{"compound": "(1 0 0) ZnLi2F4 surface", "space_group": "C2/m, monoclinic", "method": "r2SCAN meta-GGA", "surface energy per unit area [J m-2]": 0.28}
{"compound": "IrCu2O6", "space_group": "Pnnm, orthorhombic", "method": "r2SCAN meta-GGA", "calculated band gap Eg [eV]": 0.00}